{"formula": "orthorhombic MgHfB4", "sg": "Immm", "xc": "DFT (PBEsol)", "remark": "doubtful: it includes the strain energy of another functional's geometry", "excess enthalpy over a mechanical mixture of P6/mmm MgB2 and P6/mmm HfB2 [meV atom⁻¹]": 59.42}